Calculated properties

formula & symmetry & system & method & remark & result \\
\hline
Ca$_3$VCAs$_2$ & P-6m2 & neutral As vacancy ($\mathrm{Vac_{As}}$), vs. pure elements, 28 atoms/cell & r²SCAN & doubtful: it includes the strain energy of another functional's geometry & defect formation enthalpy ΔH$_f$ 0.79 eV \\
TaNi$_3$ & Pmmn & - & PBE & - & ΔE$_f$ -0.36 eV/atom \\
Pt3PdSi2 & C222 & Au substituting for Pd, 1 in 4 & PBE & - & substitution energy 1.26 eV \\
Rb$_2$PdC$_2$ & P-3m1 & - & PBE & doubtful: it includes the strain energy of another functional's geometry & ΔE$_f$ 0.01 eV/atom \\